When CHCHCHCCH* → CHCHCH* + CHC* on Al-terminated NiAl(100) is calculated with harmonic transition-state theory on r²SCAN+rVV10//rev-vdW-DF2 (remark: the same calculation in rev-vdW-DF2 missed its lab check on barriers), the base-10 logarithm of the forward reaction rate constant in s⁻¹ at 200 °C is -1.5, the base-10 logarithm of the forward reaction rate constant in s⁻¹ at 300 °C is 1.0, the base-10 logarithm of the forward reaction rate constant in s⁻¹ at 400 °C is 2.8 and the log10 of the backward rate constant in site⁻¹ s⁻¹ at 300 °C and unit coverages is -2.0.
When SiH3(NiPr2) adsorbed on Si0.5Ge0.5(100), with OH on each dimer's Si and H on its Ge, on alternate sides of the row (coverage 0.82 per nm², intact) is calculated with r²SCAN+rVV10 (remark: not checked against measurements; one random arrangement of the alloy), the adsorbate binding energy E_b (more negative = stronger binding) is -0.73 eV.
We ran r²SCAN+rVV10 on rev-vdW-DF2 geometries on an ordered monolayer of the carboxylic acid C13H23F3O2 (R-COOH → RCOO* + ½ H2, R = 12,12,12-trifluorododecyl) on clean gold (111) surface (3.43 molecules per nm², 1 per cell) (remark: this kind of calculation missed its lab check; such changes were mostly too negative; without the herringbone reconstruction) and found that its ΔWF upon coating is 0.16 eV.
We ran r²SCAN+rVV10//rev-vdW-DF2 on the reaction Ni(tmeda)(C2H4)Cl* → Ni(tmeda)Cl* + C2H4* on Ni(111) (tmeda: tetramethylethylenediamine) (remark: the same calculation in rev-vdW-DF2 missed its lab check; the path may rise further; only an estimate, as no saddle converged; further bonds break past the saddle) and found that its activation energy (E_a) relative to the adsorbed reactant state is 0.48 eV.
We ran r²SCAN+rVV10 on F_S point defect in unsupported puckered 2D GeS (remark: not checked against measurements) and found that its E_form (neutral) relative to the isolated F2 molecule and α-S is -1.26 eV.
We ran ωB97M-V/SMD//B3LYP-D4 on the aqueous oxidation of the Si-Sb bond of SiH2(OH)-SbH2 (a cluster model of antimony-doped silicon) by peracetic acid (3 further explicit waters, etchant at 1 mol/L, multistep oxidation) (remark: this method missed its lab check) and found that its electronic energy of TS1 (Si–O bond formation and H transfer) relative to the separated reactants is 24.7 kJ mol⁻¹, its electronic energy of the adduct intermediate relative to the separated reactants is 21.7 kJ mol⁻¹ and its electronic energy of the second transition state relative to the separated reactants (Sb-O forms, Si-Sb breaks, O-O breaks and 2 H transfers) is 32.7 kJ/mol.
When P at an interstitial site in MgO (#225) (charge -1, no free-carrier scattering) is calculated with PBEsol (partly with r²SCAN force constants) + T-matrix and Boltzmann transport (remark: the same calculation in r2SCAN missed its lab check on dopants that give free carriers; the defect's scattering is probably a little low), the k_L (300 K, defect conc. 1e17 cm⁻³) is 54.2 W/(m·K), the lattice component of the thermal conductivity at room temperature with 1 × 10¹⁸ defects per cm³ is 53.7 W/(m·K), the lattice thermal conductivity at room temperature for a defect concentration of 1 × 10¹⁹ cm⁻³ is 49.3 W/(m·K), the 300 K lattice thermal conductivity at a defect density of 1E20 cm-3 is 31.3 W/(m·K) and the κ_L at room temperature with 1 × 10²¹ defects/cm³ is 11.4 W/(m·K).
When Re replacing Ga in Al7GaN8 (#8) (an ordered alloy) is calculated with r²SCAN with HSE06 band edges (remark: such peaks were too low in GaN), the E_em (radiative e⁻ capture, initial charge +2) is 2.16 eV.